First-principles data

GLLB-SC predicts that Ga1 N2 Sc1 (P3m1) (+2% biaxial strain in the (11-20) plane) has a conduction-band effective mass of 0.23 m₀. optB88-vdW predicts that N4 Ta3 W3 (P4mm) (+1.5% uniaxial strain along [001]) has an atomic volume of 11.9 Å3/atom.